Simulation summary

Task: estimate the SCAN+rVV10 result for Rh incorporated on the Li sublattice (site 2 of 2) in hexagonal lithium peroxide (P63/mmc, No. 194) (site fraction 1/16) (remark: doubtful).
Answer: M_tot per cell 0.000 Bohr magnetons

Q: What does B1WC give for Co substituting for Ta in ferroelectric LiTaO3 (R3c) (1 in 8)?
A: The M_tot per cell is 2 Bohr magnetons and the largest atomic spin magnetic moment is 1.268 Bohr magnetons.